First-principles data

At the DFT-r2SCAN level, hexagonal titanium aluminium carbide 312 [#194] shows an unscreened plasma frequency ω$_p$ from the r²SCAN functional of 3.30 eV, a ρ(300 K) for 8 nm × 8 nm wire from r2SCAN of 23.9 micro-ohm cm, a Ziman resistivity ρ$_e$-ph at T = 77 K (r²SCAN) of 1.03 micro-ohm cm, an electron momentum relaxation time at room temperature (Drude model) of 26.6 fs, a temperature coefficient of the phonon-limited resistivity at room temperature in r2SCAN of 0.457 % per K and a r2SCAN electrical resistivity anisotropy ratio (max/min) of 5.21.
According to DFT-r2SCAN, orthorhombic titanium beryllium nitride (Ti$_4$BeN$_2$) [#63] has an unscreened plasma frequency ω$_p$ from the r²SCAN functional of 3.12 eV, a ρ(300 K) for 8 nm × 8 nm wire from r2SCAN of 29.7 micro-ohm cm, a Ziman resistivity ρ$_e$-ph at T = 77 K (r²SCAN) of 2.17 micro-ohm cm, a Drude mean free time of electrons at room temperature from the r2SCAN functional of 15.5 fs, a temperature coefficient of the phonon-limited resistivity at room temperature in r2SCAN of 0.447 % per K and a r2SCAN electrical resistivity anisotropy ratio (max/min) of 2.55.
According to DFT-r2SCAN, orthorhombic V$_3$GeC [#63] has an unscreened plasma frequency ω$_p$ from the r²SCAN functional of 3.10 eV, a ρ(300 K) for 8 nm × 8 nm wire from r2SCAN of 36.8 micro-ohm cm, a Ziman resistivity ρ$_e$-ph at T = 77 K (r²SCAN) of 5.20 micro-ohm cm, a Drude mean free time of electrons at room temperature from the r2SCAN functional of 9.9 fs, a temperature coefficient of the phonon-limited resistivity at room temperature in r2SCAN of 0.408 % per K and a r2SCAN electrical resistivity anisotropy ratio (max/min) of 2.77.
At the DFT-r2SCAN level, monoclinic nickel ruthenium silicide (Ni$_3$RuSi$_4$) [#6] shows an unscreened plasma frequency ω$_p$ from the r²SCAN functional of 3.58 eV, a ρ(300 K) for 8 nm × 8 nm wire from r2SCAN of 20.4 micro-ohm cm, a Ziman resistivity ρ$_e$-ph at T = 77 K of 3.61 micro-ohm cm, a Drude mean free time of electrons at room temperature from the r2SCAN functional of 15.3 fs, a temperature coefficient of the phonon-limited resistivity at room temperature in r2SCAN of 0.375 % per K and a r2SCAN electrical resistivity anisotropy ratio (max/min) of 3.87.
At the DFT-r2SCAN level, orthorhombic iridium zirconium silicide (Ir$_2$ZrSi) [#63] shows an unscreened plasma frequency ω$_p$ from the r²SCAN functional of 3.29 eV, a ρ(300 K) for 8 nm × 8 nm wire from r2SCAN of 38.3 micro-ohm cm, a Ziman resistivity ρ$_e$-ph at T = 77 K (r²SCAN) of 9.39 micro-ohm cm, a Drude mean free time of electrons at room temperature from the r2SCAN functional of 8.6 fs, a temperature coefficient of the phonon-limited resistivity at room temperature in r2SCAN of 0.357 % per K and a r2SCAN electrical resistivity anisotropy ratio (max/min) of 3.16.
According to the bands' velocities (r2SCAN, with PBEsol's spin-orbit correction), HfTi2N [C2/m] (spin-orbit: if heavy) has an unscreened plasma frequency ω$_p$ from the r²SCAN functional of 2.51 eV.
According to the bands' velocities (r2SCAN, with PBEsol's spin-orbit correction), cubic tantalum germanide (TaGe) [#198] has an unscreened plasma frequency ω$_p$ from the r²SCAN functional of 4.12 eV.
According to the bands' velocities (r2SCAN, with PBEsol's spin-orbit correction), trigonal Ti$_2$Re intermetallic [#164] has an unscreened plasma frequency ω$_p$ from the r²SCAN functional of 4.28 eV.